Calculated properties

Br2 H4 Mn1 O2 in No. 12, +3% uniaxial strain along [010] by DFT-HSE06 (remark: not the ground state) → magnetic moment 0.56 Bohr magnetons per atom
Cd3ZnTe2Se2 in Cmm2, +0.5% biaxial strain in the (010) plane by DFT-PBE → calculated Eg^dir 0.458 eV
Cu2 O3 Sr1 in No. 65, -3% biaxial strain in the (001) plane by SevenNet-l3i5 (machine-learned potential) → elastic strain energy 29.19 meV per atom, ⟨σ∥⟩ (tension positive) -12.01 GPa
MnNbI6 in P-31m by r2SCAN+rVV10 → largest local magnetic moment (spin contribution) 4.323 μ_B
Co1 Fe6 Mn1 in No. 123 by DFT-PBEsol (remark: doubtful: it includes the strain energy of another functional's geometry) → formation energy from the elements 0.04 eV atom⁻¹
GeTiO4 in Cmmm by DFT-r2SCAN → direction-averaged hole mass mh (harmonic mean) 1.658 mₑ, Voigt–Reuss–Hill shear modulus 133.6 GPa, Hill Young's modulus EH 338.3 GPa, Hill-averaged Poisson ratio 0.266, polycrystalline P-wave velocity 9.008 km/s
C1 Ge1 Si2 in No. 156 by LAK → density of states within about 0.2 eV of the Fermi energy 0.089 states/eV per atom
SnSiO4 in P21/c by PBEsol+U → calculated Eg^dir 1.986 eV
Al3AsSb2 in P-4m2, +1.5% uniaxial strain along [001] by HSE06@PBE → calculated Eg^dir 1.353 eV
LaYAl2O6 in R32, -1.5% biaxial strain in the (0001) plane by LAK → direction-averaged hole mass mh (harmonic mean) 1.688 mₑ, elastic strain energy 7.927 meV per atom, ⟨σ∥⟩ (tension positive) -7.688 GPa
rock-salt BaSe in Fm-3m, at 0.5 GPa by GW (G0W0@LDA) → calculated Eg^dir 3.200 eV; vs measured: BaSe (NaCl type, Fm-3m) at ambient pressure: smallest direct gap = 3.66 eV (single crystal, 2 K, direct gap at X point)
Fe3CoPt3Ni5 in Pmmm, +1.5% shear strain between [001] and [100] by DFT-PBE → magnetic moment 1.27 Bohr magnetons per atom